DFT results

r2SCAN gives Ge at the Σ5 (001) twist grain boundary in bcc Mo (one solute atom per 0.99 nm²) (remark: not checked against measurements) a free-surface segregation energy, ΔE_seg^FS, relative to substitutional solute in bulk Mo, for the lowest-energy site on either fracture surface (negative = segregation favored) of -2.48 eV.
r2SCAN predicts that Cl at the Mo(110)/TiN(111) coincidence interface with Ti-terminated TiN (areal solute density 1/0.98 nm⁻², commensurate 14:13 surface cells, θ = 0.8°, ε(TiN) = 0.2%, -2.7%) (remark: not checked against measurements; an idealized interface, with no sites tried inside the TiN) has a free-surface segregation energy of a substitutional solute in molybdenum, segregated to the Mo fracture surface (negative if bound) of -6.30 eV.